At the r2SCAN level, Ga2O3 (R-3c) (corundum-type structure, in tension along [2-1-10], other stresses relaxed) shows a length of the most stretched Ga–O bond at 0% tensile strain of 2.076 Å, a length of the most stretched Ga–O bond at 1% tensile strain of 2.089 Å, a length of the most stretched Ga–O bond at 2.5% tensile strain of 2.109 Å, a length of the most stretched Ga–O bond at 5% tensile strain of 2.150 Å, a length of the most stretched Ga–O bond at 7.5% tensile strain of 2.203 Å and a length of the most stretched Ga–O bond at 10% tensile strain of 2.269 Å.